First-principles data

amorphous InGaZnO4 of low density (5.24 g/cm³), Zn atom (neighbours O at 1.86, 1.94, 2.14 and 2.17 Å; H at 1.76 Å; nearest metal Zn at 2.87 Å; 1.76 Å from the defect) at interstitial H (charge 0; as H on metal; nearest metals Zn at 1.8 Å, Ga at 3.1 Å, Zn at 3.2 Å, In at 3.2 Å and In at 3.3 Å)
functional: LAK on r²SCAN geometries
remark: a learned potential made the glass; this form is never the stable one in HSE06
site-projected s spin magnetisation (PAW sphere): -0.021 electrons
n$_p$↑ − n$_p$↓ within the atomic PAW sphere: 0.008 electrons
l = 2 spin population in the atom's PAW augmentation sphere: 0.088 electrons